First-principles data

We ran ωB97M-V/SMD//B3LYP-D4 with no outer waters on the aqueous [RuO3(C2H5NO2)(H2O)] complex (trigonal bipyramidal, triplet, ligand bound by 1 amine N, protonated at carboxyl O; ligand, in any protonation state: glycinate) and found that its Wiberg bond index (WBI) for Ru–N(amine) is 0.43, its Wiberg bond order, Ru–oxo (minimum) is 1.26, its Ru–O(oxo) Wiberg bond order (max.) is 1.28 and its Wiberg bond index between ruthenium and the aqua ligand is 0.23.